Computed values

formula  case  theory  remark  ⁶⁷Zn quadrupole coupling C_Q (eQV_zz/h) [MHz]
amorphous Ga-Zn-O with Ga:Zn = 1:1  Zn atom (bonded to 4 O; 3.19 Å from the defect) at an O vacancy (charge +2; the missing O was bonded to 1 Ga and 2 Zn; nearest metals Ga at 2.3 Å, Zn at 2.4 Å, Zn at 2.9 Å, Ga at 2.9 Å and Ga at 3.1 Å)  LAK on r2SCAN geometries  such values missed their lab check; a learned potential made the glass  10.9
a-In–Ga–Zn–O with cation ratio In:Ga:Zn = 1:3:6  Zn atom (bonded to 4 O; 2.81 Å from the defect) at an O vacancy holding one H (charge +1; as H on metal; the missing O was bonded to 4 Zn; nearest metals Zn at 1.8 Å, Zn at 2.1 Å, Zn at 2.7 Å, Zn at 2.8 Å and Ga at 3.5 Å)  LAK on r2SCAN geometries  such values missed their lab check; a learned potential made the glass  39.8